Computed values

With RPBE on rescaled r²SCAN geometries, we obtain for an unsupported (111) film with a thickness of 1.19 nm, made of Ag (metallic silver) (Fm-3m, no. 225) (5-atomic-layer slab, ordered O adsorption on the top side at a coverage of 6.9 × 10¹⁴ atoms/cm²) (remark: this method missed its lab check on elements' work functions) a WF (avg. of top and bottom faces) of 5.29 eV. Calculations on an unsupported (0001) film with a thickness of 1.39 nm, made of Ti (titanium) (P63/mmc, no. 194) (6-layer slab) with PBEsol on rescaled r²SCAN geometries (remark: this method missed its lab check on elements' work functions) yield a work function of 4.52 eV. With r2SCAN meta-GGA, we obtain for a free-standing 0.92 nm diameter [10-10] nanowire of Al3Ir (P63/mmc) (32 atoms per repeat, as Al24Ir8) (remark: this method missed its lab check on elements' work functions; partly reconstructed from the ideal cut) a work function of 4.31 eV. Calculations on Ir(111) slab, initially bare, with O surface coverage of 7.9 atoms per square nanometre (lateral cell area of 0.76 nm²) with RPBE//r²SCAN+rVV10 (remark: r2SCAN+rVV10 missed its lab check on level shifts) yield a work function of 5.73 eV and a work-function difference, modified minus unmodified surface of 0.38 eV.